DFT results

NaCs₂S (space group P6₃/mmc), spin-orbit: if heavy | phonons alone in r2SCAN, at 300 K | intrinsic (phonon-limited) resistivity ρ_e-ph at room temperature (r²SCAN plus SOC correction, if any) 13.74 uOhm cm | r2SCAN electron mean free path at room temperature, including any spin-orbit correction 37.8 nm
TiNiCu₂O₄ (space group C2/m) | r2SCAN+U | net magnetization 0.0 Bohr magnetons per atom
X2-Sc2SiO5 (space group C2/c) | hybrid DFT (HSE06) | theoretical min. direct gap 6.43 eV
ZrTl3 (space group I4/mmm), (001) surface | r2SCAN+rVV10 | work function φ 4.1 eV